DFT results

1. bare α-quartz SiO2(0001), closed by siloxane bridges, etch step (*O)SiF3 + HCl(g) → *OH + SiClF3(g) (HCl breaking the last Si-O back bond; once the site has reacted with 3 HF), 1.44 nm² cell: r2SCAN+rVV10 change in surface-normal dipole per cell at the TS vs. the pre-reaction surface (outward positive) -0.36 e Å, Δμ per cell along the outward normal (final minus initial surface, any gaseous product removed) 0.17 e Å